Crystal & Symmetry & Functional & Result \\
\hline
LaWN3 & R3c & HSE06+D3 & magnetic moment 0.00 μB/atom \\
CaGd2Te4 & P2/m & DFT-r2SCAN & free path beyond which half of the heat is carried at 300 K by the Boltzmann equation in r2SCAN 26.5 nm; share of the heat-carrying phonons' scattering that is by four-phonon collisions at 300 K by the Boltzmann equation in r2SCAN 8.0 % \\
Li4O12Sn5 & C2/c & Boltzmann equation in r2SCAN+U & ratio of the best direction's lattice thermal conductivity to the worst's at 300 K by the Boltzmann equation in r2SCAN+U 1.77; lattice thermal conductivity in its worst direction at 300 K by the Boltzmann equation in r2SCAN+U 3.78 W/(m K); mean width of the phonons, as a share of their frequency, in r2SCAN+U at 300 K 2.4 %; mean lattice thermal conductivity at 300 K by the Boltzmann equation in r2SCAN+U 5.15 W/(m K) \\
P3Y4 & R-3m & DFT-r2SCAN & resistivity at 300 K of a square wire 8 nm wide in r2SCAN, with any correction for spin-orbit coupling 50.9 μΩ cm; Drude lifetime of the electrons at 300 K in r2SCAN, with any correction for spin-orbit coupling 26.6 fs; phonon-limited resistivity at 77 K by Ziman's formula in r2SCAN, with any correction for spin-orbit coupling 4.42 μΩ cm; plasma energy in r2SCAN 2.45 eV; rise of the phonon-limited resistivity with temperature at 300 K in r2SCAN, with any correction for spin-orbit coupling 0.372 % per K; ratio of the highest to the lowest resistivity by direction in r2SCAN, with any correction for spin-orbit coupling 6.60 \\